1. InAlAsBi (Pmm2, orthorhombic), -2% isotropic strain within the (100) plane: PBEsol+D3 energy relative to the unstrained cell 7.332 meV/atom, mean in-plane stress, positive in tension -1.923 GPa
2. Te2V2O9 (Fdd2), +3% biaxial strain in the (001) plane, other dimensions held: PET-OMat-S (machine-learned potential) energy relative to the unstrained cell 4.137 meV/atom, mean in-plane stress, positive in tension 1.411 GPa